Calculated properties

the homogeneous gas reaction in which MoO2F2 and AlH(CH3)2 swap ligands to yield MoH(O)2F and Al(CH3)2F was studied in PW6B95-D3(BJ)//ωB97X-D3(BJ) (remark: not checked against measurements), where its enthalpy change from reactants to products at 298 K equals -70.7 kJ mol⁻¹.
Within r2SCAN, a Zn atom (bonded to 4 O; 2.39 Å from the defect) at interstitial H (charge +1; as a hydroxyl; nearest metals Zn at 2.2 Å, Zn at 2.4 Å, In at 2.5 Å, Ga at 2.7 Å and Ga at 2.8 Å) in InGaZnO4 (amorphous) (remark: such values missed their lab check; a learned potential made the glass) is found to have a ⁶⁷Zn NMR quadrupolar coupling parameter C_Q of 31.0 MHz and a η_Q of 0.45.
Within r2SCAN on HSE06 geometries, H(i)-H(i) in hexagonal boron nitride (at the measured lattice, charge +1, spin 1/2, about Cs symmetry, nucleus: B with 1 H at 1.34 Å and 3 N at 1.46 to 1.56 Å, 1.34 Å from the atom with the most spin) (remark: this charge is never the stable one; in a test radical the isotropic part was over 25% off the all-electron value) is found to have an isotropic component of the boron-11 hyperfine interaction of -6.60 MHz and a ¹¹B anisotropic hyperfine constant b (A∥ = a + 2b) of 11.1 MHz.
Within PBE0-D3(BJ)//ωB97X-D3(BJ), the gas-phase dissociation InMe2(dmae) → InMe2 + dmae (dmae: 2-dimethylaminoethoxo) (remark: not checked against measurements) is found to have a bond strength (BDE, 0 K) of 3.76 eV.